Simulation summary

We ran LAK on r²SCAN geometries on an H atom (neighbours In at 1.78 Å (which has 4 O), Zn at 1.88 Å (4 O); nearest O at 2.44 and 2.65 Å) at an O vacancy holding one H (charge 0; as H on metal; the missing O was bonded to 2 In and 2 Zn; nearest metals In at 2.0 Å, Zn at 2.2 Å, Zn at 2.2 Å, In at 2.2 Å and Ga at 2.7 Å) in low-density amorphous InGaZnO4 (5.24 g/cm³) (remark: not checked against measurements; a learned potential made the glass; it may ionize in a larger cell; this form is never the stable one in HSE06) and found that its isotropic ¹H hyperfine coupling is 20.7 MHz, its principal ¹H hyperfine value (smallest in size) is 17.5 MHz, its principal ¹H hyperfine value (middle in size) is 18.3 MHz and its principal ¹H hyperfine value (largest in size) is 26.2 MHz.